Calculated properties

crystal, method, remark, "Rh–C distance in the transition state, breaking bond [angstrom]", "ν_imag of the transition state (magnitude, slab frozen) [cm-1]", Bader charge on the adsorbate in the transition state (net) [e], zero-point energy contribution to the forward activation barrier [eV]
Rh(CH2CHCH2)(CO)* dissociation into Rh(CH2CHCH2)* and CO* on Rh(211), rev-vdW-DF2, the saddle is mainly another motion than the bond's breaking, 2.44, 31, -0.31, -0.03